Simulation summary

PBEsol with the coupling to phonons gives Ti2AsTe2 [R-3m, rhombohedral] a Sommerfeld coefficient γ of 7.01 mJ/(mol K²).